When a neutral Ag interstitial in Fr2AgAuCl6 in I4/mmm (30-atom cell) is calculated with BEEF-vdW (remark: doubtful), the net spin moment of the cell is 0.000 μB and the largest spin moment on one atom is 0.003 μB. We ran DFT-PBEsol on MnO5Se2 in C2/c, #15 and found that its largest spin moment on one atom is 4.230 μB. We ran DFT (r2SCAN) on a neutral Ni interstitial in Ni4Ag3In3 in P-3m1 (30-atom cell) and found that its largest shift of a host atom is 0.188 Å. We ran DFT-PBEsol on the neutral point defect V_Te in BiKSTe in R3m, #160 (28-atom cell, from the pure elements) and found that its defect formation energy is 1.75 eV. We ran mBEEF on the point defect Mn_Ga in GaInO4Zn in R3m, #160 (1 in 4) and found that its calculated widest gap near the Fermi level is 1.663 eV and its calculated gap between filled and empty levels is 1.663 eV. In experiments on undoped GaInO4Zn (phase not stated), the band gap is 3.4 eV. We ran DFT (r2SCAN) on ordered Ga1.5Al0.5NP in Amm2, #38 and found that its lattice constant a is 3.505 Å, its lattice constant b is 7.063 Å and its lattice constant c is 9.877 Å. When an AlCaCu(100) slab in Pnma, #62 (10.5 Å film) is calculated with DFT-PBEsol, the surface energy is 1.17 J/m2. We ran r2SCAN+D3(BJ)-ATM on an ordered Sc0.5In0.5N(11-20) slab in P3m1, #156 (3.6 Å film) (remark: doubtful: it includes the strain energy of another functional's geometry) and found that its surface energy is 1.62 J/m2. When the neutral point defect V_Rh in InIrRhZr in I-4m2, #119 (32-atom cell) is calculated with BEEF-vdW, the density of states within about 0.4 eV of the Fermi level is 0.389 states/eV per atom. We ran DFT (r2SCAN) on ordered Sn1.5SiGe0.5N4 in Cm, #8 (remark: doubtful: two programs disagree under PBEsol) and found that its energy of formation is -0.15 eV/atom. When Ca3Zn4 in Immm, #71 is calculated with hybrid DFT (HSE06), the energy of formation is -0.22 eV/atom. When the point defect Se_S in NbS in P-6m2, #187 (3.7% Se) is calculated with DFT (r2SCAN), the density of states within about 0.4 eV of the Fermi level is 0.587 states/eV per atom.